Calculated properties

## amorphous InGaZnO4 cooled from the melt at 270 K/ps, O atom (bonded to 1 In and 2 Ga at 1.82 to 2.17 Å), defect-free, quenched sample 6
HSE06 on r2SCAN geometries results
remark: such values missed their lab check; a learned potential made the glass
C_Q(¹⁷O): 5.00 MHz